A free-standing 2D crystal of vanadium pentoxide (V₂O₅) (+1.2% uniaxial strain along a shortest lattice vector) was studied in PBE (remark: doubtful), where its mh* (harmonic average over directions) equals 5.328 mₑ.
Within PW91, orthorhombic Sc₂BiF₉ [Cmmm, orthorhombic] is found to have a volume per atom of 19.0 Å^3/atom.
Within revPBE, orthorhombic Na₅In₃O₄ [Pmm2, orthorhombic] (-0.5% uniaxial strain along [010]) is found to have a volume per atom of 19.7 Å^3/atom.
Within PBE, hexagonal Cu₂Li [P6/mmm, hexagonal] is found to have a volume per atom of 12.6 Å^3/atom.
NbN [P63mc] was studied in AM05, where its ΔEf equals -0.99 eV/atom. Experimentally, NbN (hexagonal) has a formation enthalpy of -56.8 kcal/mol.
monoclinic AgH₄GaO₄ [P2/m, monoclinic] was studied in PBE+D3(BJ), where its volume per atom equals 9.2 Å^3/atom.
Within PBEsol, rhombohedral AlInSc₂O₆ [R3, rhombohedral] is found to have a wavenumber of the lowest-lying optical phonon at the Brillouin zone centre (negative if imaginary) of 167.1 cm-1.
monoclinic Co₂RhRu [P2/m, monoclinic] was studied in PBEsol, where its ⟨dNN⟩ (Ru site, 14-fold coordination) equals 2.685 Å.
hexagonal AgCo [P-6m2, hexagonal] was studied in PBEsol, where its net spin moment equals 0.85 μ_B/atom.
Within PBE, monoclinic CuAuNa₄P₂ [C2/m, monoclinic] is found to have a lattice constant a of 6.938 Å, a b-axis lattice constant of 8.731 Å, a lattice constant c of 5.507 Å, a calculated density of 4.126 g/cm³, a mean distance to the closest neighbouring atom of 2.628 Å and a ∠(a, c) of the conventional cell of 90.94 degrees.
Within MACE-MPA-0 (machine-learned potential), rhombohedral Bi₂LiKO₆ [R32, rhombohedral] is found to have a wavenumber of the lowest-lying optical phonon at the Brillouin zone centre (negative if imaginary) of -166.9 cm-1.
tetragonal CdRbSb [P4/nmm, tetragonal] was studied in vdW-DF-cx (remark: without LO-TO splitting), where its highest phonon wavenumber at q = 0 (without LO–TO splitting) equals 147 cm-1.